## LiMn2AgAs2 (P4222)
r²SCAN results
maximum altermagnetic splitting ΔE_max: 0.41 eV
mean altermagnetic spin-splitting energy ⟨ΔE⟩: 0.109 eV
E(lowest non-altermagnetic order) − E(lowest altermagnetic order): 14.9 meV per magnetic atom